DFT results

| compound | space group | system | theory | net Bader charge of niobium [e] | Nb magnetic moment [μB] | V_rel [Å³] | closest Nb-B contact [angstrom] | closest Nb-Ti contact [angstrom] |
|---|---|---|---|---|---|---|---|---|
| TiB₂ | P6/mmm, no. 191 | substitutional niobium impurity at the titanium site | DFT-r2SCAN | 1.44 | 0 | 2.2 | 2.40 | 3.03 |